Calculated properties

According to r²SCAN, an O atom (bonded to 4 In; 3.38 Å from the defect) at interstitial H (charge -1; as a hydroxyl; nearest metals In at 2.4 Å, Zn at 2.5 Å, Zn at 2.5 Å, In at 2.6 Å and Zn at 3.4 Å) in amorphous In-Zn-O with In:Zn = 1:2 (remark: not checked against measurements; a learned potential made the glass; it may ionize in a larger cell; metals trap two of the electrons, and in HSE06 such forms are almost never as stable as charge +1; without the cell's charged background, about 0.2 eV higher per unit of positive charge; with the core hole its sign may differ) has an initial-state O 1s binding-energy shift (relative to its element's mean in the defect-free film) of -0.14 eV and an initial-state O 1s binding-energy shift (relative to the same atom without the defect) of -0.09 eV.

According to PBEsol ΔSCF on r2SCAN+rVV10 geometries, a W atom (bonded to 6 Cl, and to O of the surface) of intact adsorbed WCl6 on hydroxylated monoclinic HfO2(-111) surface (2.3 terminal OH/nm², 2.3 bridging OH/nm²) (coverage = 0.76/nm2) (remark: not checked against measurements; at best metastable, as a reacted form is lower; a bond of the surface opens; less sure, as electrons probably drifted into a level that the hole pulls down; less sure for a transition metal in a compound) has a core-level W 4f7/2 binding-energy shift (relative to W bonded to 6 Cl in gaseous WCl6) of -2.09 eV.